Calculated properties

a-Sb$_{33}$Te$_{67}$ (at.%) / r2SCAN with HSE06's shift (remark: a learned potential made the glass) / RI at 1550 nm 4.986
a-C$_{80}$H$_{20}$ (ρ = 2.340 g/cm³) / r2SCAN+rVV10 (remark: a learned potential made the glass; this method failed its lab check; its conductivities tend to be low) / thermal conductivity (Allen-Feldman, 300 K) 1.60 W/mK / D$_{th}$ at 300 K 0.847 mm²/s
amorphous HfSiO4, Sc on Hf's site, mean over sites, Fermi level at the valence band's top, against hcp Sc and hcp Hf / r²SCAN (remark: the same calculation in HSE06 failed its lab check; a learned potential made the glass) / ΔH$_f$ of the defect, charge state 0 2.54 eV / ΔH$_f$ of the defect, charge state -1 2.99 eV
a-(In$_2$O$_3$)$_{0.576}$(MgO)$_{0.305}$(Al$_2$O$_3$)$_{0.119}$ / r2SCAN+rVV10 (remark: a learned potential made the glass) / material density 5.866 g/cm³ / elastic modulus 115.318 GPa / average cation coordination 5.205 / avg. bond length 2.089 Å / energy of formation -2.152 eV atom⁻¹